Computed values

the gas-phase dissociative electron attachment e⁻ + InMeF → InMe + F⁻ was studied in r2SCAN-D4//ωB97X-D3(BJ) (remark: not checked against measurements), where its thermodynamic threshold energy at 0 K equals 0.58 eV.
gaseous Hf(EtCp)(NMe2)3 (name: tris(dimethylamido)(ethylcyclopentadienyl)hafnium) was studied in ωB97M-V//ωB97X-D3(BJ) (remark: not checked against measurements), where its ionization energy without geometry relaxation equals 7.12 eV and its adiabatic ionization energy equals 6.68 eV.
Within r2SCAN+rVV10//rev-vdW-DF2, the reaction 8/3 RhAl(s) + Rh(acac)(CO)2(g) → 4/3 Al2O3(s) + 11/3 Rh(s) + 21/4 C(s) + 7/4 CH4(g) (acac: acetylacetonate) (remark: this method missed its lab check, putting depositions too far uphill) is found to have an electronic contribution to the reaction energy of -11.25 eV, a Δ_rG at 200 °C, p_i = 1 bar for every gas of -10.84 eV, a Δ_rG at 300 °C, p_i = 1 bar for every gas of -10.74 eV and a Δ_rG at 400 °C, p_i = 1 bar for every gas of -10.62 eV.
The etch step (*Si)(*SiH)2SiH + HBr(g) → (*SiH)2SiHBr + *SiH (HBr breaking the Si-Si back bond) on H/Si(110) at a coverage of one H on every top-layer Si atom (1.25 nm² slab model) was studied in r2SCAN+rVV10, where its Si-Br distance at the transition state (a bond that the reaction forms) equals 2.99 Å, its Si-H distance at the transition state (a bond that the reaction forms) equals 1.92 Å, its scissile Br–H bond length in the transition structure equals 1.88 Å, its scissile Si–Si bond length in the transition-state geometry equals 2.82 Å and its transition-state imaginary frequency ν‡ (lower limit) equals 742 1/cm.
the gas-phase dissociative electron attachment e⁻ + GeMe4 → GeMe3⁻ + CH3 was studied in CCSD(T)//ωB97X-D3(BJ) (remark: not checked against measurements), where its thermodynamic threshold energy at 0 K equals 2.22 eV.
Within PBEsol, Ce-doped t-Hf0.5Zr0.5O2 (P42/nmc, 12.5% Ce on cation sites) (Hf14Zr14Ce4O64 SQS supercell, one configuration, matched to the polar phase's (111) plane at -2% biaxial strain, own lowest-energy orientation) (remark: the same calculation in r2SCAN+rVV10 missed its lab check; the tetragonal cell is distorted, and is tetragonal only on average) is found to have a ⟨ε^S⟩, static relative permittivity of 38.0, a clamped static out-of-plane κ for a fourfold axis about 55° to the film normal of 42.5, a smallest principal static relative permittivity, strain-clamped of 21.1, an intermediate principal static κ at fixed strain of 39.2 and a largest principal low-frequency dielectric constant, clamped (fixed strain) of 53.6.
Within LAK on r2SCAN geometries, an O atom (neighbours Zn at 1.95 Å (which has 4 O), In at 2.08 Å (5 O), In at 2.08 Å (5 O); 3.44 Å from the defect) at an O vacancy holding one H (charge 0; as H on metal; the missing O was bonded to 3 In and 1 Ga; nearest metals In at 1.9 Å, Zn at 2.1 Å, In at 2.3 Å, Ga at 3.0 Å and Ga at 3.5 Å) in low-density a-InGaZnO4 (ρ = 5.53 g/cm³) (remark: not checked against measurements; a learned potential made the glass; this form is never the stable one in HSE06) is found to have a ¹⁷O isotropic hfcc of -51.5 MHz, a ¹⁷O hyperfine principal value (smallest in magnitude) of -41.5 MHz, an intermediate-magnitude principal value of the ¹⁷O hyperfine tensor of -42.0 MHz and a principal value of A(¹⁷O) with the largest magnitude of -71.1 MHz.
The etch step *Hf + *OH + HI(g) → *Hf-I + H2O(g) (HI turning OH into H2O) on monoclinic HfO2(001) with 7.6 bridging OH nm⁻² (A = 1.06 nm² per surface cell) was studied in transition-state theory on rev-vdW-DF2//r2SCAN+rVV10 (remark: not checked against measurements; a barrierless path may exist; the products lie above the transition state), where its log10 of the rate per empty site in s⁻¹ for gas-phase reactant at 1 Torr crossing the barrier at 250 °C equals 4.6, its log10 of the rate per empty site in s⁻¹ for gas-phase reactant at 1 Torr crossing the barrier at 600 °C equals 3.8, its log10(k/s⁻¹) from the adsorbed state at 25 °C equals 10.5, its log10(k/s⁻¹) from the adsorbed state at 250 °C equals 11.1 and its log10(k/s⁻¹) from the adsorbed state at 600 °C equals 11.4.
As on Nb's site in ferroelectric LiNbO3 [R3c] (in the growth that favours it most, with chemical potentials relative to the elements of 0 eV for As and -4.9 eV for Nb) was studied in r2SCAN with HSE06 band edges (remark: not checked against measurements), where its formation energy at the VBM for charge state +4 equals -3.14 eV, its formation energy at the VBM for charge state +3 equals -1.82 eV, its formation energy at the VBM for charge state +2 equals -0.66 eV, its formation energy at the VBM for charge state +1 equals 0.41 eV, its formation energy at the VBM for charge state 0 equals 1.44 eV and its formation energy at the VBM for charge state -1 equals 5.43 eV.
Within PBEsol + a wind-force scattering model, the impurity-diffusion jump of one zinc atom into a neighboring copper vacancy in Cu [Fm-3m, cubic] (jump distance 2.53 Å, fractional displacement (0, 0.5, 0.5)) (remark: the same calculation in r2SCAN missed its lab check) is found to have a wind effective charge–resistivity product K for current along the hop direction (negative if the atom is pushed with the electrons) of -63 micro-ohm cm.
Within harmonic transition-state theory on rev-vdW-DF2, the reaction CuCl* → Cu* + Cl* on Al-terminated θ-CuAl2(001) precovered with 21.9 Cu per nm² (lateral cell area: 1.46 nm²) (remark: this method missed its lab check on clean surfaces' barriers; the surface itself rearranges; the layer rearranges into a lower form than its reference; the layer has a lower arrangement that the search missed; the layer is metastable; no saddle was found on the path; may be too fast, as any rise to the separated fragments isn't counted; a reactant or product has no intact minimum) is found to have a log10 k_b (s⁻¹ per site, unit coverages) at 300 °C of 13.1.
Within r2SCAN+rVV10, the reaction [CH3O]* + Ru(PhEt)(Et-chd) → [CH3O]Ru(PhEt)* + Et-chd (Ru(PhEt)(Et-chd) = (1-ethyl-1,4-cyclohexadiene)(ethylbenzene)ruthenium) at a full inhibitor layer of trimethoxy(propyl)silane (bound by Si(nPr)(OMe)3 → SiC5H13O2* + CH3O*; 1.7 per nm²) on clean TiN (100) facet (slab cell with a surface area of 1.78 nm²) (remark: not checked against measurements; a spectator ligand has slipped on or left its metal; from a constrained structure, not a true saddle; its electronic state is in doubt) is found to have a surface reaction barrier starting from the adsorbed state of 2.41 eV.
Within RPBE ΔSCF on r2SCAN+rVV10 geometries, an N atom (bonded to 2 C and Ta; one of 2 alike) of intact adsorbed Ta(NMe2)5 on bare Rh(111) (coverage 1.01 per nm²) (remark: not checked against measurements; at best metastable, as a reacted form is lower; the hole is probably overscreened in this small cell; a charge-transfer final state, so the main line may lie higher) is found to have a core-level N 1s binding-energy shift (relative to N bonded to 2 C and Ta in gaseous Ta(NMe2)5, 1.44, 1.45 and 2.03 Å from its heavy neighbours, after adding the adsorbate-free surface's work function) of 0.13 eV.
the gas-phase reaction [In(iBu)3]2 → 2 In(iBu)3 was studied in PBE0-D3(BJ) (remark: the dimer is a loose pair), where its ΔH_diss at 298 K equals 47.6 kJ/mol and its ΔrS(298 K, 1 bar) equals 226 J/(mol K).
Hf0.5Zr0.5O2 in space group Pca2₁ (No. 29) (ε = -3% (biaxial), (001) film, Hf16Zr16O64 SQS supercell, uniform P reversal, spacer and polar layers trading places) was studied in r2SCAN+rVV10, where its cell volume per cation at the saddle point equals 32.16 Å3 and its calculated bandgap (at the transition state) equals 4.77 eV.
Boron incorporated on the dysprosium sublattice in C-type Dy2O3 (site 8a, first coordination shell 6 × O, average site–O distance 2.28 Å) was studied in HSE06 (remark: the host's gap may be too narrow; 4f levels left out), where its (0/+) donor level above the valence band equals 0.96 eV, its donor ionization energy (0/+) equals 4.51 eV, its acceptor ionization energy (-/0) equals 5.06 eV and its (-/0) acceptor level below the conduction band equals 0.41 eV.